Calculated properties

We ran GW (G0W0@r²SCAN) on AlLaSe<sub>2</sub> [Cm, no. 8] (at a pressure of 1.5 GPa) and found that its strong optical absorption onset E<sub>onset</sub> at 10 μm⁻¹ is 2.250 eV, its reflectivity at 589 nm is 34.33 %, its refractive index n (λ = 589 nm) is 3.804, its Im(ñ) at 589 nm is 0.303, its refractive index n (λ = 193 nm) is 2.519 and its Im(ñ) at 193 nm is 2.067.

We ran HLE17 on BNH5F [Cmc21] and found that its strong optical absorption onset E<sub>onset</sub> at 10 μm⁻¹ is 9.325 eV, its reflectivity at 589 nm is 2.807 %, its refractive index n (λ = 589 nm) is 1.403, its Im(ñ) at 589 nm is 0.000, its refractive index n (λ = 193 nm) is 1.491 and its Im(ñ) at 193 nm is 0.000.

We ran PBEsol0 on CsK2TlCl4 [P2/m] and found that its strong optical absorption onset E<sub>onset</sub> at 10 μm⁻¹ is 5.969 eV, its reflectivity at 589 nm is 6.209 %, its refractive index n (λ = 589 nm) is 1.664, its Im(ñ) at 589 nm is 0.000, its refractive index n (λ = 193 nm) is 2.229 and its Im(ñ) at 193 nm is 0.389.

We ran TM on Nb<sub>2</sub>MgO<sub>5</sub> [Cmcm, no. 63] and found that its strong optical absorption onset E<sub>onset</sub> at 10 μm⁻¹ is 0.744 eV, its reflectivity at 589 nm is 20.96 %, its refractive index n (λ = 589 nm) is 2.425, its Im(ñ) at 589 nm is 0.737, its refractive index n (λ = 193 nm) is 2.073 and its Im(ñ) at 193 nm is 1.076.

When hashemite (CrBaO<sub>4</sub>) is calculated with DFT (r2SCAN), the strong optical absorption onset E<sub>onset</sub> at 10 μm⁻¹ is 3.076 eV, the reflectivity at 589 nm is 16.33 %, the refractive index n (λ = 589 nm) is 2.357, the Im(ñ) at 589 nm is 0.000 and the refractive index n (λ = 193 nm) is 2.349. Measurements on CrBaO4 (Pnma) find a refractive index of 1.96 (hashemite, at 589 nm, orthorhombic).

We ran hybrid DFT (HSE06) on Bi2Ge2O7 [C2/m] and found that its strong optical absorption onset E<sub>onset</sub> at 10 μm⁻¹ is 4.610 eV, its reflectivity at 589 nm is 12.29 %, its refractive index n (λ = 589 nm) is 2.079, its Im(ñ) at 589 nm is 0.000, its refractive index n (λ = 193 nm) is 2.430 and its Im(ñ) at 193 nm is 1.116.

When cinnabar HgTe (-3.6% axial strain in the [0001] direction) is calculated with LAK, the strong optical absorption onset E<sub>onset</sub> at 10 μm⁻¹ is 2.144 eV, the reflectivity at 589 nm is 39.34 %, the refractive index n (λ = 589 nm) is 4.332, the Im(ñ) at 589 nm is 0.364, the refractive index n (λ = 193 nm) is 1.061 and the Im(ñ) at 193 nm is 1.539. Experiment gives unstrained HgTe (F-43m) a refractive index of 3.7.

When SiC2N4 [Pn-3m] (+1.2% biaxial strain in the (111) plane) is calculated with r²SCAN+rVV10, the strong optical absorption onset E<sub>onset</sub> at 10 μm⁻¹ is 4.902 eV, the reflectivity at 589 nm is 6.739 %, the refractive index n (λ = 589 nm) is 1.701, the Im(ñ) at 589 nm is 0.000, the refractive index n (λ = 193 nm) is 1.703 and the Im(ñ) at 193 nm is 1.245.

We ran HSE06+D3 on Sn<sub>2</sub>O<sub>3</sub>H<sub>2</sub> [R-3, no. 148] and found that its strong optical absorption onset E<sub>onset</sub> at 10 μm⁻¹ is 4.955 eV, its reflectivity at 589 nm is 8.149 %, its refractive index n (λ = 589 nm) is 1.799, its Im(ñ) at 589 nm is 0.000, its refractive index n (λ = 193 nm) is 2.068 and its Im(ñ) at 193 nm is 0.654.

We ran DFT (PBEsol) on MgRb<sub>2</sub>IBr<sub>3</sub> [Immm, no. 71] (at a pressure of 1.5 GPa) and found that its strong optical absorption onset E<sub>onset</sub> at 10 μm⁻¹ is 4.915 eV, its reflectivity at 589 nm is 10.23 %, its refractive index n (λ = 589 nm) is 1.941, its Im(ñ) at 589 nm is 0.000, its refractive index n (λ = 193 nm) is 2.601 and its Im(ñ) at 193 nm is 1.014.

When Th<sub>4</sub>N<sub>2</sub>Sb<sub>2</sub>SO [C222, no. 21] is calculated with v2-sregTM, the strong optical absorption onset E<sub>onset</sub> at 10 μm⁻¹ is 1.027 eV, the reflectivity at 589 nm is 39.34 %, the refractive index n (λ = 589 nm) is 3.976, the Im(ñ) at 589 nm is 1.207, the refractive index n (λ = 193 nm) is 1.553 and the Im(ñ) at 193 nm is 1.717.

When BiInRb<sub>2</sub>Cl<sub>6</sub> [Fm-3m, no. 225] is calculated with hybrid DFT (HSE06), the strong optical absorption onset E<sub>onset</sub> at 10 μm⁻¹ is 2.737 eV, the reflectivity at 589 nm is 15.02 %, the refractive index n (λ = 589 nm) is 2.224, the Im(ñ) at 589 nm is 0.273, the refractive index n (λ = 193 nm) is 1.746 and the Im(ñ) at 193 nm is 0.811.